Simulation summary

When a neutral O interstitial in IrGaO4 in I41md (24-atom cell) is calculated with HSE06 hybrid DFT (remark: doubtful: the average over energy may be far from the value at the Fermi level itself, and can even change the other way), the average DOS within approximately ±0.4 eV of the Fermi level is 0.232 states/eV per atom.

We ran HSE06 hybrid DFT on AuHfN(100) in I4/mmm (3.9 Å film) and found that its calculated lowest direct bandgap is 1.229 eV.

When Pd2RbCs3H4 in Amm2 is calculated with r2SCAN meta-GGA, the CBM effective mass is 0.42 m₀.

When Sn2Si5GeC2 in Cm is calculated with BLYP, the average DOS within approximately ±0.4 eV of the Fermi level is 0.251 states/eV per atom.

When As substituting for N (site 6 of 7) in Sc3In2Ga2N7 in R3m (3.57% As) is calculated with r2SCAN meta-GGA, the cell parameter a is 3.208 Å, the unit cell dimension c is 54.18 Å, the mean distance between the dopant and its 6 nearest neighbours is 2.469 Å and the volumetric strain based on volume per atom is 2.997 %.

We ran r²SCAN+SOC on an indium dopant on a germanium site (6-fold site) in Ta10Ge7 in P-31m (1 in 14) and found that its average DOS within approximately ±0.4 eV of the Fermi level is 0.444 states/eV per atom.

When the (010) surface of Sc2Zr2O7 in C2/m (13.3 Å film) is calculated with HSE12, the calculated Eg is 5.91 eV.

We ran r2SCAN meta-GGA on Zr5HfP2As2 in Cm and found that its average volume per atom is 20.1 Å³ per atom.

When Ga3InBP5(11-20) in R3m (3.8 Å film) is calculated with DFT (PBEsol), the surface energy γ is 0.49 J/m^2.

When W31Li in Fm-3m is calculated with mBEEF, the average DOS within approximately ±0.4 eV of the Fermi level is 0.436 states/eV per atom.

We ran DFT (PBEsol) on Al2NiCoIr2Hf2 in P-4m2 and found that its formation energy per atom is -0.78 eV per atom.

When a germanium dopant on an aluminum site in aluminum orthoniobate in I41md (1 in 6) is calculated with r²SCAN+rVV10, the total magnetic moment per cell is 0.994 μB and the largest atomic spin magnetic moment is 0.362 μB.